First-principles data

crystal  space group  case  theory  remark  result
copper dialuminide  I4/mcm  Hf replacing Al, rich limits from the elemental reference phases or the onset of spontaneous vacancy formation, neglecting secondary compound phases  RPBE on r²SCAN geometries  not checked against measurements  solution energy of Hf under Cu-rich conditions, relative to bulk Hf -0.56 eV; solution energy of Hf under Al-rich conditions, relative to bulk Hf -0.33 eV
vanadium mononitride  P$\bar{6}$m2  neutral missing vanadium atom, μ_V taken from the elemental phase  RPBE on rescaled r²SCAN geometries  not checked against measurements  defect formation energy 4.02 eV